bare NiAl(110), ordered monolayer of the carboxylic acid C12H24O3 (R-COOH → RCOO* + ½ H2, R = 11-hydroxyundecyl), 4.33 molecules per nm², 1 per cell | BEEF-vdW on rev-vdW-DF2 geometries (remark: this kind of calculation missed its lab check; such changes were mostly too negative) | change in work function on coating: -1.46 eV
Ta at the coincidence-site interface formed by Mo(110) and 3C-SiC(111) with Si termination, solute coverage 1 atom per 0.84 nm², 6:5 coincidence cell, 19.5° rotation, SiC strained 2.3% and 0.2% | RPBE (remark: the same calculation in r2SCAN missed its lab check; an idealized interface, with no sites tried inside the SiC; includes a transfer of charge that parted faces wouldn't have) | Rice-Wang change in the work of separation per solute atom (negative if embrittling) (solute on the SiC fracture surface): 1.79 eV
elementary step Ta(CH$_3$)(NH)Cl* → Ta(CH$_3$)(NH)* + Cl* on the N-terminated (10$\bar{1}$1) surface of ε-phase TaN | RPBE//rev-vdW-DF2 (remark: this method puts whole depositions too far uphill) | reaction energy (each species adsorbed separately): 0.17 eV
rupture of the Si–N linkage upon OH⁻ attack on Si(OH)$_3$–NHSi(NH$_2$)$_3$ (a molecular model of silicon nitride) in aqueous media, plus 3 explicit H2O, etchant conc. 1 M, proceeding associatively | r²SCAN-D4/SMD//B3LYP-D4 (remark: this method missed its lab check; ωB97M-V's Si-N barriers are far below those from measured etch rates) | Gibbs energy barrier at 25 °C (largest rise from the reactants or any minimum reached first): 48.7 kJ/mol | log10 of the Eyring rate per bond in s⁻¹ (25 °C, 1 mol/L of etchant): 4.3
amorphous gallium-zinc oxide (5:1 Ga:Zn), O atom (bonded to 3 Ga; to 2 Ga and 1 Zn without the defect; 2.23 Å from the defect) at an O vacancy holding two H (charge 0; as two H on metals; the missing O was bonded to 3 Ga; nearest metals Ga at 1.7 Å, Ga at 1.9 Å, Ga at 2.1 Å, Zn at 2.9 Å and Ga at 3.0 Å) | DFT (r2SCAN) (remark: not checked against measurements; a learned potential made the glass; with the core hole its sign may differ) | initial-state O 1s binding-energy shift (relative to its element's mean in the defect-free film): -0.02 eV | initial-state O 1s binding-energy shift (relative to the same atom without the defect): 0.25 eV
ZnO:Zr with compensating cation vacancies, layered hexagonal with the layers fixed flat, cation-site fractions 4.17% Zr and 4.17% vacant, unstressed, disorder represented by a single Zn$_{44}$Zr$_2$O$_{48}$ quasirandom cell | HSE06 on r²SCAN+rVV10 geometries (remark: not checked against measurements) | highest filled level relative to the wurtzite phase's (aligned at the anions): -0.28 eV | lowest empty level relative to the wurtzite phase's (aligned at the anions): 0.03 eV
a single Al adatom on monolayer 1T-HfSe2 | DFT-PBEsol (remark: the same calculation in r2SCAN+rVV10 missed its lab check on metal adatoms) | adsorption energy from the free atom (negative if bound): -2.764 eV
antipolar orthorhombic (Pbca) Hf0.5Zr0.5O2 with Sc on 12.5% of the cation sites and compensating vacancies on 3.12% of the O sites, clamped to the polar phase's (111) plane at 0% biaxial strain, in its own lowest orientation, one quasi-random Hf14Zr14Sc4O62 cell | DFT (LDA) (remark: not checked against measurements) | shortest edge of the pseudocubic cell: 4.969 Å | middle edge of the pseudocubic cell: 5.041 Å | longest edge of the pseudocubic cell: 5.159 Å
a-In–Ga–Zn–O with cation ratio In:Ga:Zn = 2:1:3, O atom (of a hydroxyl; neighbours Ga at 1.88 Å (which has 3 O), Ga at 1.96 Å (5 O); H at 0.987 Å; 0.99 Å from the defect) at interstitial H (charge -1; as a hydroxyl; nearest metals Zn at 2.4 Å, Ga at 2.5 Å, Ga at 2.5 Å, Ga at 2.6 Å and Zn at 3.3 Å) | LAK on r²SCAN geometries (remark: such values missed their lab check; a learned potential made the glass; metals trap two of the electrons, and in HSE06 such forms are almost never as stable as charge +1; includes a lasting rearrangement of the glass) | quadrupole coupling C_Q of ¹⁷O: 6.77 MHz | field-gradient asymmetry η: 0.57
tetragonal SrTiO3 (I4/mcm), F on O's site next to Mg on Ti's site, charge 0, spin 1/2, on the O site with 4 Sr and 2 Ti at a mean 2.49 Å, about C1 symmetry, nucleus: O with 2 Ti at 1.93 to 2.00 Å and 2 Sr at 2.65 to 2.74 Å, 2.68 Å from the atom with the most spin | DD-PBE0 on HSE06 geometries (remark: this charge is never the stable one; some of the distortion may be the host's own) | isotropic ¹⁷O hyperfine coupling a: -7.69 MHz | axial ¹⁷O hyperfine coupling b (A∥ = a + 2b): -11.2 MHz | quadrupole coupling eQVzz/h of ¹⁷O: -1.55 MHz | net spin on the atom (in its Voronoi cell): 0.066 electrons
zinc blende BN, pair made of a Mg-on-B substitution and a Mg-on-B substitution (Mg$_{B}$–Mg$_{B}$), charge 0, spin 1, about C2v symmetry, nucleus: N with 4 B at 1.53 to 1.58 Å, 4.83 Å from the atom with the most spin, mean of 2 alike | hybrid DFT (HSE06) (remark: probably depends on the cell's size) | isotropic ¹⁴N hyperfine coupling a: 2.10 MHz | axial ¹⁴N hyperfine coupling b (A∥ = a + 2b): 1.91 MHz | quadrupole coupling eQVzz/h of ¹⁴N: 0.27 MHz | field-gradient asymmetry η: 0.37 | net spin on the atom (in its Voronoi cell): 0.061 electrons | net s spin on the atom (in its PAW sphere): 0.003 electrons
clean Si(001)-2×1, with its top layer of Sb, neutral N atom on Si's site, 2.36 nm² cell | r²SCAN+rVV10 | mean length of the N atom's bonds to the host (in the ninth atomic layer): 1.84 Å
monoclinic ZrO2 (P21/c), Ti on Zr's site next to interstitial O, charge +1, spin 1/2, about C1 symmetry | hybrid DFT (HSE06) | net spin on all the O atoms: 1.03 electrons | net spin on all the Ti atoms: -0.01 electrons | net spin on all the Zr atoms: -0.03 electrons
YSi (Cmcm), random distribution of silicon vacancies, defect concentration 12% on the Si sublattice, 6.2 per 100 sites overall, FM starting configuration | DFT-PBEsol (remark: relaxed without spin) | density of states at the Fermi level: 0.69 states/(eV atom)
V_O–2H complex near the interface of a-ZrO$_2$ on a-SiO$_2$, 1.2 Å into the a-ZrO$_2$ from interface 1 | DFT (r2SCAN) (remark: one site in one model; a metastable level in HSE06; the same calculation in HSE06 missed its lab check) | transition level above valence band of amorphous ZrO2 (+2/+1): 3.57 eV | transition level above valence band of amorphous ZrO2 (+1/0): 1.88 eV
SiHI3 adsorbed on Mo/Si-terminated tetragonal MoSi2(110) | detailed balance with unit sticking on r²SCAN+rVV10//rev-vdW-DF2 (remark: the same calculation in rev-vdW-DF2 missed its lab check on binding energies; some starts fell apart, so it may be short-lived) | log10 of the desorption rate constant in s⁻¹ (200 °C): -13.6 | log10 of the desorption rate constant in s⁻¹ (300 °C): -8.2 | log10 of the desorption rate constant in s⁻¹ (400 °C): -4.4
monoclinic HfO$_2$ (P2$_1$/c), pair made of a Ba-on-Hf substitution and a Si-on-Hf substitution (Ba$_{Hf}$–Si$_{Hf}$), lowest-energy structure taken separately for each charge | DFT (r2SCAN) (remark: not checked against measurements) | lowest principal value of the elastic dipole (positive if it expands the crystal) (charge -2, Fermi level at the valence band top): 1.2 eV | middle principal value of the elastic dipole (positive if it expands the crystal) (charge -2, Fermi level at the valence band top): 12.1 eV | highest principal value of the elastic dipole (positive if it expands the crystal) (charge -2, Fermi level at the valence band top): 32.1 eV
amorphous In-Zn oxide (In:Zn = 1:5), Zn atom (bonded to 4 O; 3.80 Å from the defect) at an O vacancy holding two H (charge 0; as two H on metals; the missing O was bonded to 4 Zn; nearest metals Zn at 1.7 Å, Zn at 2.0 Å, Zn at 2.1 Å, Zn at 2.6 Å and In at 3.1 Å) | HSE06 on r²SCAN geometries (remark: such values missed their lab check; a learned potential made the glass) | quadrupole coupling C_Q of ⁶⁷Zn: 32.9 MHz
a-In–Ga–Zn–O with cation ratio In:Ga:Zn = 2:3:1, O atom (bonded to 1 In and 2 Ga; 3.66 Å from the defect) at interstitial H (charge +1; as a hydroxyl; nearest metals Zn at 2.3 Å, Ga at 2.6 Å, In at 2.6 Å, In at 2.7 Å and Ga at 2.9 Å) | LAK on r²SCAN geometries (remark: such values missed their lab check; a learned potential made the glass) | quadrupole coupling C_Q of ¹⁷O: 4.29 MHz
gas-phase formation of InClI$_2$ and HCl from InCl$_2$I and HI by protonolysis | transition-state theory with Eckart tunneling on r²SCAN-D4//ωB97X-D3(BJ) (remark: the same calculation in ωB97M-V missed its lab check on rates; overstated, as the saddle lies below the reactants) | log10 of the rate constant in cm³ molecule⁻¹ s⁻¹ (100 °C, high-pressure limit): -9.9 | log10 of the rate constant in cm³ molecule⁻¹ s⁻¹ (200 °C, high-pressure limit): -10.4 | log10 of the rate constant in cm³ molecule⁻¹ s⁻¹ (300 °C, high-pressure limit): -10.8 | log10 of the rate constant in cm³ molecule⁻¹ s⁻¹ (400 °C, high-pressure limit): -11.1
isolated Ti adatom on strained Ta(110) (in-plane ε$_{xx}$ = ε$_{yy}$ = −3%) | RPBE (remark: the same calculation in r2SCAN+rVV10 missed its lab check on metal adatoms; functionals disagree on its spin) | adsorption energy from the free atom (negative if bound): -4.456 eV
hydroxylated α-cristobalite SiO$_2$(101) (single silanols, 4.9 OH/nm²), Si atom (in C4H12NO3Si; bonded to H, O and N, and to O of the surface) of the adsorbed product of the step O-SiH2(NEt2)* + O3 → O-SiH(NEt2)(OOOH)* (earlier: SiH2(NEt2)2 binds at O-H and loses NEt2 as HNEt2), surface concentration Γ = 0.61 nm⁻² | r²SCAN+rVV10 (remark: the product may have lower forms) | bond length Si-H: 1.47 Å | bond length Si-O: 1.69 Å | bond length Si-N: 1.72 Å | bond length Si-O (to the surface): 1.62 Å | height above the adsorbate-free surface's top heavy atom: 1.5 Å
hydroxylated anatase TiO2(001), with 4.7 terminal OH per nm², O atom (bonded to C, and to Ti of the surface; accepting an H bond from O) of intact adsorbed acetylacetone (enol), coverage 0.78 per nm² | r²SCAN ΔSCF on r²SCAN+rVV10 geometries (remark: not checked against measurements; the real surface's full reconstruction is left out) | core-level O 1s binding-energy shift (relative to O bonded to C in gaseous Hacac): 0.37 eV | initial-state part of the O 1s shift (relative to O bonded to C in gaseous Hacac): 1.77 eV | final-state (screening) part of the O 1s shift (relative to O bonded to C in gaseous Hacac): -1.40 eV
beta-Si$_3$N$_4$ (P6$_3$/m), pair made of a Hf-on-Si substitution and a Mg-on-Si substitution (Hf$_{Si}$–Mg$_{Si}$), charge -1, spin 1/2, about Cs symmetry, nucleus: N with 3 Si at 1.75 to 1.77 Å, 2.86 Å from the atom with the most spin, mean of 2 alike | hybrid DFT (HSE06) | principal ¹⁴N hyperfine value (smallest in size): 2.26 MHz | principal ¹⁴N hyperfine value (middle in size): 2.28 MHz | principal ¹⁴N hyperfine value (largest in size): 15.8 MHz | core-polarization part of the isotropic ¹⁴N hyperfine coupling: -4.36 MHz
diffusion of S through the fcc Au lattice | DFT (r2SCAN) (remark: this method missed its lab check) | migration barrier of the pair of substitutional S and a vacancy on Au sites: 0.50 eV | migration barrier of the S interstitial or interstitialcy: 0.35 eV
decomposition of Al(C$_2$H$_5$)Br* to AlBr* + C$_2$H$_5$* on D0₂₃-structured (I4/mmm) ZrAl$_3$(110) with Al termination | r²SCAN+rVV10//rev-vdW-DF2 (remark: the same calculation in rev-vdW-DF2 missed its lab check) | activation barrier from the adsorbed reactant: 0.40 eV
GeTe (R3m), polar rhombohedral structure, in compression along [10-10], other stresses relaxed | DFT (r2SCAN) (remark: past the first instability in r2SCAN) | transverse strain (along [-12-10], at 10% compressive strain): 2.7 % | transverse strain (along [-12-10], at 12% compressive strain): 2.5 % | transverse strain (along [-12-10], at 14% compressive strain): 3.0 % | transverse strain (along [-12-10], at 16% compressive strain): 3.9 % | transverse strain (along [-12-10], at 18% compressive strain): 5.5 % | transverse strain (along [-12-10], at 19% compressive strain): 6.9 %
Si2N2O (Cmc21), C on N's site next to N on O's site, charge +1, spin 1/2, about C1 symmetry, nucleus: Si with 3 N at 1.65 to 1.71 Å and 1 C at 1.83 Å, 1.71 Å from the atom with the most spin | hybrid DFT (HSE06) (remark: the isotropic part lacks core polarization) | principal ²⁹Si hyperfine value (smallest in size): -0.92 MHz | principal ²⁹Si hyperfine value (middle in size): 21.5 MHz | principal ²⁹Si hyperfine value (largest in size): 22.8 MHz
4H-SiC (P6$_3$mc), Rh interstitial defect (Rh$_{i}$), 4H polytype, charge +1, spin 1, about C3v symmetry, nucleus: Si with 4 C at 1.79 to 2.04 Å and 1 Rh at 2.17 Å, 2.17 Å from the atom with the most spin, mean of 3 alike | PBEsol on HSE06 geometries (remark: the ground state is unsure; the isotropic part lacks core polarization) | isotropic ²⁹Si hyperfine coupling a: 0.21 MHz | axial ²⁹Si hyperfine coupling b (A∥ = a + 2b): 2.39 MHz
a-In–Ga–Zn–O with cation ratio In:Ga:Zn = 2:1:1, O atom (bonded to 1 In, 1 Ga and 2 Zn; 2.26 Å from the defect) at interstitial H (charge -1; as a hydroxyl; nearest metals Zn at 2.4 Å, Zn at 2.4 Å, Ga at 2.8 Å, In at 2.9 Å and Ga at 3.0 Å) | DFT (r2SCAN) (remark: such values missed their lab check; a learned potential made the glass; it may ionize in a larger cell; metals trap two of the electrons, and in HSE06 such forms are almost never as stable as charge +1) | quadrupole coupling C_Q of ¹⁷O: 4.03 MHz | field-gradient asymmetry η: 0.56
Re-doped β-Ga$_2$O$_3$ (C2/m, 8.33% of Ga sites substituted, 3.2×10²¹ cm⁻³), periodic neutral impurity centers, 6 O in the first coordination shell, pristine r2SCAN lattice vectors, non-SOC calculation | LAK on r²SCAN geometries (remark: not checked against measurements; dopant states pin the Fermi level, so the carrier count is an estimate) | Fermi level above the conduction band edge (undoped host with as many electrons in rigid bands): 0.551 eV | density of states at the Fermi level (undoped host with as many electrons in rigid bands): 9.8e+20 per eV per cm³
wurtzite GaN (P63mc), S on N's site next to a vacancy of N, net spin 0 μB at charge +2 and 1 μB at charge +1 | r²SCAN + one-dimensional multiphonon theory with HSE06 coupling (remark: the pair isn't bound at some charges; such values missed their lab check badly, and real capture can be far faster) | direct multiphonon capture cross-section at 300 K (electron capture at charge +2): 7.5e-14 cm²